[DFT-r2SCAN] Mg2AuInSe4 (space group Cm): ΔHf = -0.90 eV per atom
[BEEF-vdW] In2Sb2Te5Se (space group Pm): ΔHf = -0.22 eV per atom
[PET-OMat-S (machine-learned potential)] NaLiClI (space group Cc): ΔHf = -1.63 eV per atom
[r2SCAN+rVV10] ZnGeS2 (space group R3m): ΔHf = -0.56 eV per atom
[DFT-r2SCAN] Si4CGe3 (space group Amm2): ΔHf = 0.24 eV per atom
[PET-OMat-S+D3(BJ) (machine-learned potential)] HgMg5S3Se3 (space group P3m1): ΔHf = -1.14 eV per atom
[DFT-HSE06] Ba2MgCrO6 (space group Fm-3m): ΔHf = -2.23 eV per atom
[LAK] Ba4SbBiO (space group I4mm) (remark: doubtful: it includes the strain energy of another functional's geometry): ΔHf = -1.64 eV per atom